Computed values

1. BaMgTe<sub>2</sub> [#160]: DFT (PBEsol) static dielectric constant 16
2. zinc-blende aluminum monophosphide [#216], +3.6% strain along [111], no Poisson relaxation: DFT (LDA) static dielectric constant 11; vs experiment: unstrained AlP (zincblende, F-43m): static permittivity = 9.8
3. CdS<sub>2</sub>Te<sub>3</sub>Zn<sub>4</sub> [#8]: DFT (r2SCAN) static dielectric constant 10
4. Cd<sub>2</sub>MgS<sub>4</sub>Zn [#25]: DFT (PBEsol) static dielectric constant 9
5. Cl<sub>4</sub>CuGa [#82], +2% biaxial strain in (001), no Poisson relaxation: DFT (PBEsol) static dielectric constant 5
6. CdGeO<sub>4</sub>Zn [#74]: DFT (PBEsol) (remark: doubtful) static dielectric constant 18
7. H<sub>2</sub>Rb<sub>2</sub>S [#15], at the lattice parameters of K<sub>2</sub>H<sub>2</sub>S: DFT (r2SCAN) static dielectric constant 6
8. AuRb<sub>3</sub>SSe [#161]: DFT (r2SCAN) static dielectric constant 6